{"compound": "MnFeS₃", "space_group": "P2₁/m", "method": "MACE-MPA-0 (machine-learned potential)", "average volume per atom [Å³ per atom]": 16}
{"compound": "Pd₉ZnBi₂", "space_group": "P4/mmm", "method": "DFT (PBEsol)", "C33 [GPa]": 205.8, "C44 [GPa]": 69.89, "VRH Poisson's ratio": 0.356}